Simulation summary

crystal; space group; case; method; remark; axial ⁹¹Zr hyperfine coupling b (A∥ = a + 2b) [MHz]
baddeleyite (ZrO2); -; defect pair of a Cl-for-O substitution and an Al-for-Zr substitution, charge -1, spin 1/2, on the O site with 3 Zr at a mean 2.09 Å, about C1 symmetry, nucleus: Zr with 7 O at 2.07 to 2.27 Å, 3.19 Å from the atom with the most spin; PBEsol on HSE06 geometries; "hardly checked against measurements for such a metal; the orbital term is left out, and may be large; the isotropic part lacks core polarization"; -6.56
HfZrO4; Pc; Al on Hf's site next to Y on Hf's site, polar orthorhombic phase, Hf and Zr in alternate (001) planes, charge -1, spin 1/2, about C1 symmetry, nucleus: Zr with 7 O at 2.02 to 2.33 Å, 2.33 Å from the atom with the most spin; r²SCAN on HSE06 geometries; "this charge is never the stable one; the isotropic part lacks core polarization; in a test radical the isotropic part was over 25% off the all-electron value"; -0.31